DFT results

[GGA-PBE] C15 CaPd2 (space group No. 227), at 1.5 gigapascals: DOS within ~0.2 eV of E_F = 0.571 states/eV per atom
[PBE+D2] hexagonal ScB3N4 (space group No. 187), in the unit cell of AlB3N4: DOS within ~0.2 eV of E_F = 0.166 states/eV per atom
[vdW-DF-cx] Pd4AuAgSn4 (space group Pm): DOS within ~0.2 eV of E_F = 0.337 states/eV per atom
[GGA-PBEsol] cubic LiAg7 (space group No. 225): DOS within ~0.2 eV of E_F = 0.277 states/eV per atom
[GGA-PBEsol] orthorhombic HfSi2C2Sn (space group No. 44): DOS within ~0.2 eV of E_F = 0.197 states/eV per atom
[GGA-PBEsol] hexagonal HfNbN2 (space group No. 187): DOS within ~0.2 eV of E_F = 0.336 states/eV per atom, average Fermi velocity = 4.709 10⁵ m/s
[rVV10] monoclinic MoTi2Se6 (space group No. 12), in the unit cell of MoSn2Se6: DOS within ~0.2 eV of E_F = 0.503 states/eV per atom, spin polarization near E_F = 68.27 %, maximum atom-resolved spin moment = 1.495 μB
[GGA-PBEsol] Cs2TaPAs (space group Immm) (remark: doubtful: it relaxed to a cell whose proportions differ from the given one's by over 8%): DOS within ~0.2 eV of E_F = 1.333 states/eV per atom
[GGA-PBEsol] Cd3SeTe2 (space group P-3m1): DOS within ~0.2 eV of E_F = 0.368 states/eV per atom
[vdW-DF-C09] hexagonal Pt4Sn3Si3 (space group No. 187): DOS within ~0.2 eV of E_F = 0.335 states/eV per atom
[r²SCAN] RuNi3Si4 (space group Pm), +1% biaxial strain in the (001) plane: DOS within ~0.2 eV of E_F = 0.216 states/eV per atom
[GGA-PBEsol] tetragonal CdPbS2 (space group No. 123), at 2 gigapascals: DOS within ~0.2 eV of E_F = 0.139 states/eV per atom
[optB88-vdW] alpha-MnAs: DOS within ~0.2 eV of E_F = 0.717 states/eV per atom, average Fermi velocity = 3.442 10⁵ m/s, spin polarization near E_F = -23.87 %, maximum atom-resolved spin moment = 2.743 μB [measured: ordered moment 3.4 μB (NiAs type, for Mn)]
[GGA-PBEsol] tetragonal BaMnPAs (space group No. 139), at 2 gigapascals: DOS within ~0.2 eV of E_F = 0.524 states/eV per atom, maximum atom-resolved spin moment = 2.631 μB
[LDA] trigonal CSi3 (space group No. 156): DOS within ~0.2 eV of E_F = 0.172 states/eV per atom
[GGA-PBEsol] SnW2S3Se3, freestanding sheet: DOS within ~0.2 eV of E_F = 0.516 states/eV per atom